| Compound | Case | Theory | Quadrupole coupling eQVzz/h of ⁶⁹Ga [MHz] | Field-gradient asymmetry η | Net spin on the atom (in its Voronoi cell) [electrons] | Net s spin on the atom (in its PAW sphere) [electrons] | Net p spin on the atom (in its PAW sphere) [electrons] | Net d spin on the atom (in its PAW sphere) [electrons] |
|---|---|---|---|---|---|---|---|---|
| wurtzite gallium nitride | complex of a Zn-for-Ga substitution and an In-for-Ga substitution, charge 0, spin 1/2, about Cs symmetry, nucleus: Ga with 4 N at 1.93 to 1.96 Å, 1.95 Å from the atom with the most spin, mean of 2 alike | DFT-HSE06 | 11.5 | 0.37 | -0.004 | -0.004 | -0.005 | 0.007 |